DFT results

PBEsol gives α-manganese sulfate a calculated bandgap energy of 1.39 eV.